Task: estimate the HSE06 on r²SCAN geometries result for a Zn atom (bonded to 4 O; 3.02 Å from the defect) at an O vacancy (charge 0; the missing O was bonded to 1 In and 3 Zn; nearest metals Zn at 1.6 Å, In at 1.6 Å, Zn at 2.3 Å, Zn at 3.0 Å and Zn at 3.1 Å) in amorphous InGaZnO4 of low density (4.75 g/cm³) (remark: such values missed their lab check; a learned potential made the glass; includes a lasting rearrangement of the glass).
Answer: electric quadrupole interaction constant C_Q(⁶⁷Zn) -28.3 MHz